Computed values

According to G₀W₀@r2SCAN, with spin-orbit coupling where it matters, averaged at 300 K, Cd2ZnS3 (space group No. 44) (start: r²SCAN, carriers: holes) has a mean hole mass by G0W0 of 0.74 mₑ.

At the G₀W₀@r2SCAN, with spin-orbit coupling where it matters, averaged at 300 K, over all directions level, Al5As3S3 (space group No. 25) shows a mean hole mass by G0W0 of 0.39 mₑ.

At the G₀W₀@r2SCAN, with spin-orbit coupling where it matters, averaged at 300 K, over all directions level, Cs2HfO3 (space group Cmcm) shows a mean hole mass by G0W0 of 4.04 mₑ.